Simulation summary

[HSE06@PBE] Li5BiO [F-43m], at 8 GPa: calculated smallest direct gap = 1.528 eV